## indium phosphide InP, Mn_In, charge -1, spin 5/2, about Td symmetry, nucleus: P with 1 Mn at 2.48 Å and 3 In at 2.54 Å, 2.48 Å from the atom with the most spin, mean of 4 alike
hybrid DFT (HSE06) results
net unpaired spin inside the atomic Voronoi polyhedron: 0.015 electrons
atomic p spin population ρp (PAW sphere): -0.016 electrons
atomic d spin population ρd (PAW sphere): 0.006 electrons

## gallium phosphide GaP, Mg_Ga-V_P complex, charge -3, spin 1/2, about Cs symmetry, nucleus: P with 4 Ga at 2.35 to 2.51 Å, 2.51 Å from the atom with the most spin, mean of 2 alike
PBEsol on HSE06 geometries results
net unpaired spin inside the atomic Voronoi polyhedron: 0.079 electrons

## cassiterite (SnO2), Os_Sn, charge +1, spin 3/2, about D2h symmetry, nucleus: Sn with 6 O at 2.05 to 2.12 Å, 3.72 Å from the atom with the most spin, mean of 4 alike
PBEsol on HSE06 geometries results
net unpaired spin inside the atomic Voronoi polyhedron: 0.004 electrons

## ferroelectric orthorhombic HfO2, C_O-Mg_Hf complex, charge +1, spin 1/2, on the O site with 3 Hf at a mean 2.10 Å, about C1 symmetry, nucleus: Mg with 6 O at 1.96 to 2.34 Å and 1 C at 2.22 Å, part of the defect, 2.22 Å from the atom with the most spin
r2SCAN on HSE06 geometries results
remark: the electron may be partly the host's own
net unpaired spin inside the atomic Voronoi polyhedron: 0.021 electrons

## Ge, Al_Ge-N_Ge complex, at the measured lattice, charge -1, spin 1/2, about Cs symmetry, nucleus: Ge with 4 Ge at 2.45 Å, 4.05 Å from the atom with the most spin, mean of 2 alike
PBEsol on HSE06 geometries results
remark: this charge is never the stable one
net unpaired spin inside the atomic Voronoi polyhedron: 0.032 electrons

## wurtzite ZnO (P63mc), Ag on Zn's site next to N on O's site, charge 0, spin 1, about C1 symmetry, nucleus: Zn with 3 O at 1.95 to 1.98 Å and 1 N at 1.98 Å, 1.98 Å from the atom with the most spin
r2SCAN on HSE06 geometries results
remark: the ground state is unsure
net unpaired spin inside the atomic Voronoi polyhedron: 0.035 electrons

## C (No. 227), Y_C, charge 0, spin 1/2, about Cs symmetry, nucleus: C with 4 C at 1.51 to 1.54 Å, 3.6 Å from the atom with the most spin, mean of 2 alike
r2SCAN on HSE06 geometries results
net unpaired spin inside the atomic Voronoi polyhedron: 0.009 electrons

## hexagonal La2O3, Y_La-O_i complex, charge -1, spin 1/2, about Cs symmetry, nucleus: Y with 7 O at 2.17 to 3.03 Å, part of the defect, 2.17 Å from the atom with the most spin
r2SCAN on HSE06 geometries results
remark: this charge is never the stable one
net unpaired spin inside the atomic Voronoi polyhedron: 0.000 electrons